DFT results

According to r²SCAN+rVV10, a (131) slab of Ho2Mg (Cmcm) has a surface energy of 1.21 J/m2.

According to r2SCAN, a (021) slab of HfTi2N (Cmmm) has a surface energy of 2.38 J/m2.

According to r2SCAN, a (10-17) slab of Rh3Cu (R-3m) has a surface energy of 2.28 J/m2.

At the r2SCAN level, a (211) slab of A15 Mo3Al (Pm-3n) shows a surface energy of 3.08 J/m2.

According to r2SCAN, a (101) slab of SrSmFeO4 (I4mm) (remark: may be polar) has a surface energy of 1.11 J/m2.

According to r2SCAN, the (210) surface of BiMg2GaN4 (Pmn21) has a surface energy of 1.48 J/m2.

At the r²SCAN+rVV10 level, a (101) slab of AuPb3 (I-42m) shows a surface energy of 0.63 J/m2.

At the r²SCAN+rVV10 level, a (0001) slab of AcGaN (R-3m) shows a surface energy of 1.08 J/m2.

According to r²SCAN+rVV10, a (113) slab of Bi4O4Se3 (Amm2) has a surface energy of 0.58 J/m2.

According to r2SCAN, the (001) surface of Sc2CoAl8 (P4/mmm) (no spin) has a surface energy of 1.43 J/m2.

According to r2SCAN, a (111) slab of Hf8C3N2 (C2/m) has a surface energy of 2.32 J/m2.

According to r2SCAN, a (20-1) slab of Ho2Ta2C3 (C2/m) has a surface energy of 2.08 J/m2.